With r2SCAN, we obtain for interstitial H at the interfaces of SiO2 with both polar surfaces of 4H-SiC (4.7 Å into the 4H-SiC from interface 2, the C face, (000-1), of 4H-SiC against SiO2, bonded to 1 C + 1 Si at charge +1, bonded to 3 Si at charge -1) (remark: one site in one model; a metastable level in HSE06; the same calculation in HSE06 missed its lab check) a thermodynamic transition level ε(+1/0) relative to the 4H-SiC valence band maximum of 1.84 eV and a thermodynamic transition level ε(0/-1) relative to the 4H-SiC valence band maximum of 0.92 eV.